| compound | symmetry | case | theory | remark | result |
|---|---|---|---|---|---|
| 3C-SiC (F-43m) with As on 0.926% of the C sites (4.5×10²⁰ cm⁻³) | - | periodic array of neutral dopants, at the undoped r2SCAN lattice, no spin-orbit coupling | TASK on r2SCAN geometries | not checked against measurements | energy shift on doping of the lowest component of the split conduction band minimum -0.158 eV; CB-edge spectral weight in the lowest split level 33 %; ΔE_C on doping, 2nd-lowest sublevel of the split edge 0.001 eV; spectral weight carried by the second-lowest level arising from the conduction-band-edge splitting 67 % |
| pristine Pt(111) | - | reaction MoCl5 → MoCl4* + Cl* at a full inhibitor layer of bis(dimethylamino)dimethylsilane (bound by SiMe2(NMe2)2 → SiC6H17N2* + ½ H2; 1.2 per nm²), less one molecule per cell,, cell footprint 1.67 nm² | r2SCAN+rVV10 | - | Bader charge of the reacting Pt atom at the transition state 0.14 e; Bader charge of the reacting Mo atom at the transition state 1.68 e; Bader charge of the reacting Cl atom at the transition state -0.43 e |
| Cd impurity at the Σ5 (210)[001] symmetric tilt grain boundary in face-centered cubic Al | - | site of lowest segregation energy, one solute atom per 0.89 nm² | r2SCAN | - | distance between the cadmium solute and its closest aluminum neighbor 2.97 Å; Voronoi volume of the Cd solute 20.3 Å³ |
| the gas-phase dissociation HfS2 → HfS + S | - | - | B2GP-PLYP-D3(BJ)//ωB97X-D3(BJ) | not checked against measurements | 0 K bond dissociation energy 4.59 eV |
| the gas-phase dissociation Si(NMe2)3(OH) → Si(NMe2)3 + OH | - | - | B2GP-PLYP-D3(BJ)//ωB97X-D3(BJ) | not checked against measurements | 0 K bond dissociation energy 5.68 eV |
| Cu segregated to the Σ11 (113)[1-10] symmetric tilt GB in face-centred cubic Rh | - | substitutional solute on the Rh site, 2.78 atoms nm⁻² | LAK + Landauer transport | the same calculation in r2SCAN missed its lab check on pure metals' clean boundaries; may not be converged | solute-induced increase in specific grain boundary resistance 0.085 fΩ m²; areal resistance 0.271 fΩ m²; average probability of electron reflection 39.3 %; conductance per area from the Landauer formula 1.450 ×10¹⁵ S/m² |
| a-Ta2O5 with a surface OH coverage of 4.7 per nm² | - | reaction C5H13O2Si* + H2 → C5H14O2Si + H* at a full inhibitor layer of trimethoxy(propyl)silane (bound by Si(nPr)(OMe)3 + H* → SiC5H13O2* + CH4O; 1.6 per nm²), cell footprint 1.27 nm² | rev-vdW-DF2//r2SCAN+rVV10 | r2SCAN+rVV10 missed its lab check on layers' densities and losses; one patch of a glass that a learned potential made; the slab has a lower form | reaction barrier from the adsorbed state 2.32 eV; ΔE_TS (vs. separated reactants) 2.26 eV; ΔE_r for forming the adsorbed products from the non-interacting reactants 1.26 eV; ΔE_rxn (separated reactants → separated products) 2.32 eV; desorption energy E_des of the gas-phase product 1.06 eV |
| (101) surface of α-cristobalite SiO2 with a single-silanol density of 4.9 nm⁻² | - | surface O atom (bonded to Si, and to Hf of the adsorbate; 0.4 Å below the adsorbate-free surface's top heavy atom) beside the adsorbed product of the step O-HfCl3* + iPrOH → O-HfCl2(OiPr)* + HCl (earlier: HfCl4 binds at O-H and loses Cl as HCl), coverage 0.61 × 10¹⁴ cm⁻² | PBEsol ΔSCF on r2SCAN+rVV10 geometries | its lab check passed, but had no case like this; the product may have lower forms | O 1s binding energy (referenced to the vacuum level of the adsorbate-free surface, calibrated to one measured line) 537.06 eV; XPS chemical shift of O 1s from the substrate component -0.88 eV |
| bare Ru(0001) | - | ordered monolayer of the carboxylic acid C12H24O3 (R-COOH → RCOO* + ½ H2, R = 11-hydroxyundecyl), 4.54 molecules per nm², 2 per cell | rev-vdW-DF2 | - | number of gauche defects in the tails 0 per cell; average number of bonds anchoring the adsorbate to the surface 2 per molecule; average distance from the adsorbate's O to the surface Ru atoms it is bonded to 2.10 Å |
| pristine W(110) | - | reaction HfCl4 → HfCl3* + Cl* at a full inhibitor layer of diethyl disulfide (bound by Et2S2 → 2 C2H5S*; 2.7 per nm²), cell footprint 1.48 nm², gas pressure set to 10 Pa | transition-state theory on optB88-vdW//r2SCAN+rVV10 | not checked against measurements; from a constrained structure, not a true saddle; the inhibitors move aside, over an unknown barrier; the product can fall back, so it assumes a further step that takes 1 s; the top may be a constrained point on the way into the layer; with estimated vibrations | log10 of the net rate per site in s⁻¹ at 150 °C, ignoring competing reactions -9.6; log10 of the net rate per site in s⁻¹ at 250 °C, ignoring competing reactions -10.4; log10 of the net rate per site in s⁻¹ at 350 °C, ignoring competing reactions -11.0 |
| In vacancy with added H near the amorphous Al2O3/amorphous In3GaZn2O8 interface | - | within non-crystalline In3GaZn2O8, 2.3 Å from interface no. 1 | HISS | one site in one model; includes a wider rearrangement of the stack; the passivant doesn't stay bonded at the defect; its depth differs with its charge; not checked against measurements | E_b(H) at E_F = E_V of a-In3GaZn2O8 (vs. free H atom, E_b > 0 means bound) 5.46 eV |
| B-niobia | #15 | In_Nb center, using elemental reference phases for the atomic chemical potentials | HSE06 | a hybrid suits this metal reservoir poorly; not checked against measurements | defect formation enthalpy with the Fermi energy at midgap 6.26 eV; thermodynamically stable charge state at E_F = E_VBM + E_g/2 -2 e; E_f(q = 0, E_F = E_VBM) 8.32 eV; E_f(q = -1, E_F = E_VBM) 9.19 eV; E_f(q = -2, E_F = E_VBM) 10.44 eV |
| a-In2O3 | - | O atom (bonded to 3 In; 3.70 Å from the defect) at an O vacancy (charge 0; the missing O was bonded to 3 In; nearest metals In at 1.9 Å, In at 2.4 Å, In at 3.1 Å, In at 3.7 Å and In at 3.8 Å) | LAK on r2SCAN geometries | such values missed their lab check; a learned potential made the glass; the structure isn't a minimum in HSE06; it may ionize in a larger cell; includes a lasting rearrangement of the glass | NQCC C_Q for ¹⁷O -4.33 MHz |
| wz-AlN:Be,Hf with 16.7% Be and 16.7% Hf as percentages of all cation sites | - | zero pressure, one Al32Be8Hf8N48 SQS | r2SCAN+rVV10 | not checked against measurements | a 3.166 Å; cell parameter c 4.897 Å |
| F-for-O substitution at the (010)-plane 180° ferroelectric domain wall in o-phase (Pca2_1) HfO2 | - | tetragonal order parameter of equal sign on both sides, polar layers in registry, charge q = +1, defect at (0.25, 0.25, 0.25) referred to the nonpolar parent cell, O site (CN 4), 53 Å² of wall per defect | PBEsol on r2SCAN+rVV10 geometries | not checked against measurements; uncorrected for its images' field, which can attract the wall | E_b to the domain wall (positive if attractive) 0.504 eV; absolute energy difference between the two domains 0.001 eV |
| amorphous InGaZnO4 of low density (5.24 g/cm³) | - | Zn atom (with a share of the trapped electrons; neighbours O at 1.90, 1.98 and 2.20 Å; nearest metal Ga at 2.51 Å; 1.75 Å from the defect) at an O vacancy (charge 0; the missing O was bonded to 1 Ga and 3 Zn; nearest metals Ga at 1.6 Å, Zn at 1.7 Å, Zn at 2.5 Å, Zn at 2.6 Å and Zn at 3.7 Å) | r2SCAN | a learned potential made the glass | defect-induced increase in the s-electron population of the atom's sphere 0.04 |